Computed values

Q: What does hybrid DFT (HSE06) give for the (010) face of ordered Hg0.4Zn0.6Te in Cm (slab thickness = 4.4 Å)?
A: The valence band maximum below the vacuum level is 5.72 eV.

Q: What does SevenNet-l3i5 (machine-learned potential) give for Zr2Ni2Li in P4/mbm?
A: The compression modulus is 117 GPa.